DFT results

Q: What does PET-MAD, anharmonic (SCPH), static frequency at 300 K, on a structure that the potential relaxed and DFT didn't give for caesium hexafluoroarsenate (CsAsF6) (No. 148) (temperature: 300)?
A: The lowest static optical phonon frequency at Γ (SCPH, ML potential, 300 K) is 59 1/cm.

Task: estimate the PET-OMat, anharmonic (SCPH), static frequency at 300 K (on a structure that the potential relaxed and DFT didn't) result for CsYV2O7 (No. 160) (temperature: 300).
Answer: lowest static optical phonon frequency at Γ (SCPH, ML potential, 300 K) 44 1/cm